Formula & Symmetry & Functional & Result \\
\hline
AuEr$_{2}$ & No. 62 & DFT-r2SCAN & NN Er–Au separation 2.84 Å \\
Er$_{2}$NiSn$_{6}$ & No. 65 & DFT-r2SCAN & interband imaginary permittivity ε″ at 3 eV 18; interband imaginary permittivity ε″ at 5 eV 7.8 \\
InS$_{5}$Sn$_{4}$ & No. 87 & DFT-r2SCAN & NN Sn–S separation 2.80 Å; NN In–S separation 2.83 Å \\
Ba$_{2}$Pt$_{3}$Zn$_{6}$ & No. 189 & DFT-r2SCAN & formation enthalpy -0.51 eV per atom \\
CuNbPt$_{2}$ & No. 59 & DFT-r2SCAN & colour parameter L* 79; CIELAB a* (+ red, − green) -2; colour coordinate b* 2; CIELAB chroma C* 3 \\
KLaS$_{3}$Zn & No. 62 & DFT-r2SCAN & VB1–VB2 splitting 0.00 eV \\
C6HN2OS4 & Fdd2 & r2SCAN+rVV10 & interband imaginary permittivity ε″ at 0.5 eV 0.76; interband imaginary permittivity ε″ at 0.75 eV 0.00; interband imaginary permittivity ε″ at 1 eV 0.00; interband imaginary permittivity ε″ at 1.25 eV 0.19; interband imaginary permittivity ε″ at 1.5 eV 4.4; interband imaginary permittivity ε″ at 2 eV 8.0 \\
RhY$_{2}$Zn & No. 11 & DFT-r2SCAN & C46 0.2 GPa \\